r2SCAN+rVV10 predicts that the reaction Si-O + H2S → Si-SH + H-O of one molecule with one Si-O bond in a-SiO2 with OH:Si = 1:6 (Si36O75H6 cell) (encounter complex before reaction at one typical 1.61 Å bond, first shell of attacked Si: 4 O, of departing O: 2 Si, angle at O 156°) (remark: the glass is a bond-switching model) has a Si–O distance (attacked atom to leaving atom) of 1.61 Å, a d(Si–S) between the attacked atom and the S from the molecule of 4.02 Å, an internuclear distance r from the transferred H to the S of the attacking molecule of 1.33 Å and a r(leaving O···transferred H) of 2.43 Å.